Simulation summary

DFT-r2SCAN run on Ag5Ge2 [R-3m] finished: calculated band-gap energy = 0.0 eV